First-principles data

formula, symmetry, system, theory, remark, surface energy σ [J/m²]
Ag2GaBO4, I-4, "(100) surface, 9.7 Å film", r2SCAN, -, 1.3
ZnAu2Sc(110) surface, Fm-3m, 9.2 Å thick, PET-MAD-S 1.6 (machine-learned potential), -, 1.2
Zn3Ca2Ge(110) surface, Pmc2_1, 3.8 Å thick, BEEF-vdW, doubtful: it includes the strain energy of another functional's geometry, 0.9
Al2Ir3Mo(110) surface, P4/mmm, 10.2 Å thick, r2SCAN+SOC, -, 2.7
MoZrSi(001) surface, Pnma, 16.3 Å thick, MS-B86bl, doubtful: it includes the strain energy of another functional's geometry, 2.5
Pd2AgSb, Fm-3m, "(110) surface, 9.1 Å film", mBEEF, doubtful: it includes the strain energy of another functional's geometry, 0.7
Au6Ag5Sn, C2/m, "(010) surface, 4.4 Å film", PBEsol, -, 1.2
In5P4As, I-4, "(100) surface, 14.0 Å film", r2SCAN, -, 0.9
magnesium ditelluride(010) surface, Pnnm, 7.0 Å thick, HISS+SOC, doubtful: it includes the strain energy of another functional's geometry, 0.3
FeSrN2(010) surface, P2_1/c, 15.3 Å thick, PET-OMat-S (machine-learned potential), -, 1.0
Au5Pd6Fe(010) surface, Cmmm, 17.9 Å thick, EAM (force field), -, 1.3
CaO3(010) surface, Aea2, 9.1 Å thick, HSE06, -, 0.6
AuPd3Mg4(11-20) surface, R-3m, 6.7 Å thick, EAM (force field), -, 0.8
NbHf2C3(001) surface, I4/mmm, 13.6 Å thick, PBEsol, -, 1.9
Li4SeO5, C2/c, "(001) surface, 7.8 Å film", LDA, doubtful: it includes the strain energy of another functional's geometry, 0.9
CsMgBr3, P63/mmc, "(10-10) surface, 19.6 Å film", PBEsol, -, 0.1